Simulation summary

With vdW-DF-cx, we obtain for a (100)-oriented surface of Al4RuMo (space group Cmmm, No. 65) (film 9.1 angstroms in thickness) an electronic density of states near the Fermi level (within about 0.2 eV) of 0.861 states/eV per atom.